Simulation summary

compound	functional	result
the gas-phase protolysis Ti(CH3)2Cp2 + HI → Ti(CH3)Cp2I + CH4	ωB97X-D3(BJ)	TS entropy at 298 K and 1 bar relative to separated reactants (singlet pathway, step 2 of 2) -139.7 J/(mol K); zero-point energy contribution to the transition-state enthalpy relative to the separated reactants (singlet pathway, step 2 of 2) 19.9 kJ mol⁻¹
metathesis reaction BBr₃ + AlI₃ → BBr₂I + AlBrI₂ in the gas phase	ωB97X-D3(BJ)	TS entropy at 298 K and 1 bar relative to separated reactants (singlet pathway, step 1 of 2) -173.2 J/(mol K); zero-point energy contribution to the transition-state enthalpy relative to the separated reactants (singlet pathway, step 1 of 2) 0.2 kJ mol⁻¹
metathesis reaction WOF₄ + BCl₃ → WOClF₃ + BCl₂F in the gas phase	ωB97X-D3(BJ)	TS entropy at 298 K and 1 bar relative to separated reactants (singlet pathway, step 1 of 2) -168.5 J/(mol K); zero-point energy contribution to the transition-state enthalpy relative to the separated reactants (singlet pathway, step 1 of 2) 1.3 kJ mol⁻¹
the gas-phase protolysis Ru(CH3)Cp(CO)2 + HBr → RuCpBr(CO)2 + CH4	ωB97X-D3(BJ)	TS entropy at 298 K and 1 bar relative to separated reactants (singlet pathway, step 1 of 2) -139.5 J/(mol K); zero-point energy contribution to the transition-state enthalpy relative to the separated reactants (singlet pathway, step 1 of 2) -1.3 kJ mol⁻¹